Simulation summary

According to SG4, the point defect Bi$_{Cd}$ (site 1 of 2) in CdHgSSe [Pm, monoclinic] (substituted fraction x = 1/8) has a calculated E$_{gap}$ (HOMO-LUMO) of 0.000 eV.